α-cristobalite SiO2(101) surface with 4.9 single silanol groups per nm², C atom (in C7H15N2, which has no bond to the surface; bonded to 3 H and C; one of 2 alike) of reacted N,N'-dimethyl-2,4-pentanediimine (enamine) (turned into C7H15N2 (with H from the slab, with no bond to the surface)), surface coverage 0.61 nm⁻² | r²SCAN ΔSCF on r²SCAN+rVV10 geometries (remark: not checked against measurements; other products may be lower) | core-level C 1s binding-energy shift (relative to C bonded to 3 H and C in gaseous Hnacnac, a mean over 2 such atoms) 0.69 eV | initial-state part of the C 1s shift (relative to C bonded to 3 H and C in gaseous Hnacnac, a mean over 2 such atoms) 1.26 eV | final-state (screening) part of the C 1s shift (relative to C bonded to 3 H and C in gaseous Hnacnac, a mean over 2 such atoms) -0.57 eV